First-principles data

silicon-I, platinum–aluminum defect pair (Pt(Si)–Al(Si)), charge 0, spin 1/2, about C1 symmetry, nucleus: Si with 4 Si at 2.34 to 2.35 Å, 6.12 Å from the atom with the most spin, mean of 2 alike
functional: HSE06 hybrid DFT
remark: the isotropic part lacks core polarization
²⁹Si principal hyperfine coupling constant (smallest in magnitude): -15.3 MHz
intermediate-magnitude principal value of the ²⁹Si hyperfine tensor: -16.2 MHz
²⁹Si principal hyperfine coupling constant of largest magnitude: -30.5 MHz